Simulation summary

Task: estimate the PW91 result for CdCu4S5 (space group R3m, no. 160).
Answer: density of electronic states g(E) within roughly 0.2 eV on either side of the Fermi level 0.777 states/eV per atom

Q: What does PBEsol give for BaCa2Ti3O9 (space group Cmmm, no. 65) (lattice fixed to that of BaSr2Ti3O9) (remark: doubtful)?
A: The hole eff. mass (directional harmonic avg.) is 1.140 m0.

Q: What does PBE give for a sheet of Hf2ZrTiS8?
A: The conduction band minimum below the vacuum level is 5.58 eV.

Q: What does PBEsol give for 3C-silicon carbide (space group F-43m, no. 216) (uniaxial [110] strain of +0.75%)?
A: The theoretical band-gap energy is 1.17 eV.
In experiments on unstrained SiC (beta, F-43m), the band gap is 2.4 eV.